Computed values

a Ga$_{2}$S$_{3}$(010)/CuInO$_{2}$(11$\bar{2}$0) stack was studied in r²SCAN+rVV10, where its work of separation equals 0.72 J/m² and its interface dipole equals 1.85 eV.